Computed values

tetragonal MgCu₂Al₃ (P4/mmm) was studied in WC, where its calculated electronic band gap equals 0.00 eV.